First-principles data

| crystal | case | method | remark | result |
|---|---|---|---|---|
| clean molybdenum (110) surface | ordered monolayer of the alkyne C8H6 (R-C≡CH → RCC* + ½ H2, R = phenyl) | rev-vdW-DF2 | not checked against measurements; a small difference, which magnifies errors | incremental reaction energy per added molecule (3.58 → 4.09 nm⁻², negative if exothermic) -3.3 eV; incremental reaction energy per added molecule (4.09 → 4.77 nm⁻², negative if exothermic) -3.3 eV |
| clean copper (100) surface | ordered monolayer of the phosphonic acid C12H27O3P (R-PO(OH)2 → RPO3* + H2, R = dodecyl) | r²SCAN+rVV10 on rev-vdW-DF2 geometries | not checked against measurements; a small difference, which magnifies errors | incremental reaction energy per added molecule (3.94 → 4.51 nm⁻², negative if exothermic) -0.4 eV; incremental reaction energy per added molecule (4.51 → 5.26 nm⁻², negative if exothermic) 2.0 eV |
| model SiOCH: methylated a-SiO2, 2.8 Si-CH3 nm⁻², 1.4 OH nm⁻² | inhibitor layer of octylphosphonic acid (bound by OctPO3H2 + OH* → PC8H18O3* + H2O), 1.45 nm² cell | HSE06-D3(BJ)//r²SCAN+rVV10 | r2SCAN+rVV10 missed its lab check on layers' densities and losses; another form might fill its gaps; one patch of a glass that a learned potential made; the slab may have a lower form | reaction energy per additional molecule on increasing the coverage from 0 to 0.7 nm⁻² -0.81 eV; reaction energy per additional molecule on increasing the coverage from 0.7 to 1.4 nm⁻² 0.09 eV |
| a-HfO2 (6.7 OH/nm²) | inhibitor layer of pyrrole (bound by pyrrole + OH* → C4H4N* + H2O), 1.19 nm² cell | HSE06-D3(BJ)//r²SCAN+rVV10 | r2SCAN+rVV10 missed its lab check on layers' densities and losses; one patch of a glass that a learned potential made | reaction energy per additional molecule on increasing the coverage from 0 to 0.8 nm⁻² 0.02 eV; reaction energy per additional molecule on increasing the coverage from 0.8 to 1.7 nm⁻² 0.41 eV; reaction energy per additional molecule on increasing the coverage from 1.7 to 2.5 nm⁻² 0.53 eV |
| clean tungsten (110) surface | ordered monolayer of the thiol C11H24OS (R-SH → RS* + ½ H2, R = 11-hydroxyundecyl) | BEEF-vdW on rev-vdW-DF2 geometries | not checked against measurements; a small difference, which magnifies errors | incremental reaction energy per added molecule (3.54 → 4.04 nm⁻², negative if exothermic) -1.7 eV; incremental reaction energy per added molecule (4.04 → 4.72 nm⁻², negative if exothermic) -3.2 eV |
| pristine Ru(0001) | inhibitor layer of pyridine (bound by pyridine → pyridine*), 1.57 nm² cell | rev-vdW-DF2//r²SCAN+rVV10 | r2SCAN+rVV10 missed its lab check on layers' densities and losses | reaction energy per additional molecule on increasing the coverage from 0 to 0.6 nm⁻² -2.45 eV; reaction energy per additional molecule on increasing the coverage from 0.6 to 1.3 nm⁻² -2.28 eV; reaction energy per additional molecule on increasing the coverage from 1.3 to 1.9 nm⁻² -2.06 eV; reaction energy per additional molecule on increasing the coverage from 1.9 to 2.5 nm⁻² -1.83 eV; reaction energy per additional molecule on increasing the coverage from 2.5 to 3.2 nm⁻² 0.54 eV |
| hydroxylated α-Al2O3(0001) (15.3 bridging OH/nm²) | ordered monolayer of the aminosilane C15H35NSi (O-H* + R-SiMe2(NMe2) → O-SiMe2R* + HNMe2, R = undecyl) | r²SCAN+rVV10 on rev-vdW-DF2 geometries | not checked against measurements; a small difference, which magnifies errors | incremental reaction energy per added molecule (2.04 → 2.56 nm⁻², negative if exothermic) -1.3 eV; incremental reaction energy per added molecule (2.56 → 3.41 nm⁻², negative if exothermic) 2.1 eV |
| amorphous Si3N4 with 4.3 F and 4.3 NH per nm² | inhibitor layer of aniline (bound by aniline → C6H6N* + H*, opening a bond of the surface), 1.16 nm² cell | optB88-vdW//r²SCAN+rVV10 | r2SCAN+rVV10 missed its lab check on layers' densities and losses; one patch of a glass that a learned potential made; the slab has a lower form; this layer may not form | reaction energy per additional molecule on increasing the coverage from 0 to 0.9 nm⁻² -1.51 eV; reaction energy per additional molecule on increasing the coverage from 0.9 to 1.7 nm⁻² -1.35 eV; reaction energy per additional molecule on increasing the coverage from 1.7 to 2.6 nm⁻² -1.25 eV; reaction energy per additional molecule on increasing the coverage from 2.6 to 3.4 nm⁻² -1.13 eV; reaction energy per additional molecule on increasing the coverage from 3.4 to 4.3 nm⁻² -0.67 eV |
| bare Cu2O(111) | ordered monolayer of the phosphonic acid C10H6F17O3P (R-PO(OH)2 → RPO3H* + H*, R = 1H,1H,2H,2H-perfluorodecyl, H* on a surface anion) | r²SCAN+rVV10 on rev-vdW-DF2 geometries | not checked against measurements; a non-stoichiometric surface may be more stable; a small difference, which magnifies errors; at one density or more, includes a rearrangement of the surface; at one density or more, a proton has passed between the heads, so the equation gives their average form | incremental reaction energy per added molecule (2.15 → 3.23 nm⁻², negative if exothermic) -3.2 eV |
| bare anatase TiO2(101) | ordered monolayer of the phosphonic acid C12H27O3P (R-PO(OH)2 → RPO3H* + H*, R = dodecyl, H* on a surface anion) | r²SCAN+rVV10 on rev-vdW-DF2 geometries | not checked against measurements; a small difference, which magnifies errors | incremental reaction energy per added molecule (2.58 → 3.45 nm⁻², negative if exothermic) -2.8 eV |